Simulation summary

compound, symmetry, method, ΔHf [eV per atom]
K2PbI2F2, I4/mmm, r²SCAN+rVV10, -2.0